- Mn3Al2B2 [Cmmm], (100) surface, 5.7 Å film: DFT-r2SCAN magnetic moment 1.22 μB per atom
- orthorhombic CaNi2O5 [Pmmn]: vdW-DF2 magnetic moment 0.25 μB per atom
- double perovskite MgNd2TiO6: DFT-r2SCAN magnetic moment 0.60 μB per atom
- hexagonal Co4PtNi [P6/mmm], (11-20)-oriented surface, d_slab = 6.0 Å: DFT-r2SCAN magnetic moment 1.49 μB per atom
- Ba2SrFeO6 [I4/m], (100) surface, 5.9 Å film: DFT-PBEsol magnetic moment 0.21 μB per atom
- tetragonal Ti2CoPd [P4/mmm], (110)-oriented surface, d_slab = 4.0 Å: DFT-r2SCAN (remark: doubtful) magnetic moment 0.25 μB per atom
- orthorhombic neptunium triiodide (NpI3) [Cmcm], free-standing 2D crystal, thickness of 2 layers: HSE06+D3(BJ) magnetic moment 1.00 μB per atom
- TiMn2S6 [C2/m]: rVV10 magnetic moment 0.65 μB per atom